compound; space group; functional; lattice parameter a [Å]; length of lattice vector b [Å]; lattice parameter c [Å]; density [g/cm3]; nearest-neighbor distance averaged over all atoms [Å]; minimum nearest-neighbour distance [Å]
CoNiB (cobalt nickel boride); No. 46; PBEsol; 4.157; 4.916; 4.921; 8.482; 2.092; 2.079